cubic cesium lead chloride (Cs₂PbCl₆) (Fm-3m) was studied in r²SCAN + SOC, where its undoped Seebeck coefficient at 900 K in the density-of-states scattering model equals -872 uV/K. Holes in hexagonal LiCdBO₃ was studied in HSE06 + SOC, where its thermoelectric power (TEP) at 600 K with doping of 1e+18 per cubic centimetre equals 668 uV/K, its thermoelectric power (TEP) at 600 K with doping of 1e+19 per cubic centimetre equals 470 uV/K, its thermoelectric power (TEP) at 600 K with doping of 1e+20 per cubic centimetre equals 274 uV/K and its thermoelectric power (TEP) at 600 K with doping of 1e+21 per cubic centimetre equals 96 uV/K.